Calculated properties

Formula	Symmetry	System	experiment	Theory	Remark	Result
RbNaCdF6	P312, No. 149	-	-	GGA-PBEsol	-	mean atomic volume 19.0 A^3/atom
diphosphorus trisulfide	Pmn21, No. 31	-	-	rVV10	-	mean atomic volume 25.0 A^3/atom
CaAg2S4	I41/a, No. 88	-	-	r2SCAN+D3(BJ)	-	formation energy from the elements -0.68 eV per atom
Zn3S2Te	I-4m2	+3.6% biaxial strain in the (001) plane	-	HSE	-	calculated E_gap 2.21 eV
MnNi2Ga	P4/mmm, No. 123	on the lattice of MnIr2Ga	-	SevenNet-0 (machine-learned potential)	doubtful: it relaxed to a cell whose proportions differ from the given one's by over 8%	lowest Γ-point phonon frequency excluding acoustic modes (imaginary reported as negative) 43.78 cm^-1
MgZnCdSe2Te	P1, No. 1	-	-	r²SCAN	-	average electron effective mass 0.15 m0
CdAs2	I4122	-0.8% uniaxial strain along [001]	unstrained CdAs2 (tetragonal, I4122): band gap 1.0 eV	r²SCAN	-	calculated E_gap 0.63 eV
Si3Al5	Cmmm, No. 65	-	-	SCAN	doubtful	mean density of states in a window of roughly ±0.2 eV centred on E_F 0.384 states/eV per atom